Simulation summary

Compound, Space group, Method, Result
RbCoCl3, P63/mmc, r2SCAN+U+rVV10, axial strain εa (%) at a volume strain of 1% 0.37; % change in c per 1% change in cell volume 0.27
orthorhombic calcium scandate (CaSc2O4), Pnma, r²SCAN, axial strain εa (%) at a volume strain of 1% 0.44; Δb/b (%) per 1% ΔV/V 0.27; % change in c per 1% change in cell volume 0.29
GaAl3O6, P-1, r²SCAN, axial strain εa (%) at a volume strain of 1% 0.27; Δb/b (%) per 1% ΔV/V 0.32; % change in c per 1% change in cell volume 0.41
orthorhombic CaMgAu, Pnma, r²SCAN, axial strain εa (%) at a volume strain of 1% 0.37; Δb/b (%) per 1% ΔV/V 0.28; % change in c per 1% change in cell volume 0.35
trigonal potassium hexafluoropalladate(IV) (K2PdF6), P-3m1, r²SCAN, axial strain εa (%) at a volume strain of 1% 0.26; % change in c per 1% change in cell volume 0.47
cavoite (CaV3O7), -, r2SCAN+U, axial strain εa (%) at a volume strain of 1% 0.86; Δb/b (%) per 1% ΔV/V -0.02; % change in c per 1% change in cell volume 0.16
SrCaTe2, R-3m, r2SCAN+rVV10, axial strain εa (%) at a volume strain of 1% 0.34; % change in c per 1% change in cell volume 0.32
orthorhombic VRh, Cmmm, r²SCAN, axial strain εa (%) at a volume strain of 1% 0.32; Δb/b (%) per 1% ΔV/V 0.32; % change in c per 1% change in cell volume 0.35
monoclinic Ca2Pd2In, C2/c, r²SCAN, axial strain εa (%) at a volume strain of 1% 0.31; Δb/b (%) per 1% ΔV/V 0.40; % change in c per 1% change in cell volume 0.26
mazorite (barium orthophosphate), -, r²SCAN, axial strain εa (%) at a volume strain of 1% 0.33; % change in c per 1% change in cell volume 0.34
La3Pd4Zn4, Immm, r²SCAN, axial strain εa (%) at a volume strain of 1% 0.25; Δb/b (%) per 1% ΔV/V 0.40; % change in c per 1% change in cell volume 0.35
monoclinic LaV(PO4)2, C2, r2SCAN+U, axial strain εa (%) at a volume strain of 1% 0.61; Δb/b (%) per 1% ΔV/V 0.12; % change in c per 1% change in cell volume 0.26